Computed values

β-Si3N4(0001) with 6.0 OH and 6.0 NH per nm², ordered monolayer of the silanetriol C4H12O3Si (O-H* + R-Si(OH)3 → O-Si(OH)2R* + H2O, R = butyl), 4 molecules per nm², 2 per cell | rev-vdW-DF2 (remark: not checked against measurements; the silanes aren't cross-linked) | reaction energy per molecule (from the uncoated surface and the gas, negative if favourable): -0.75 eV | reaction energy per area (from the uncoated surface and the gas, negative if favourable): -3.0 eV/nm²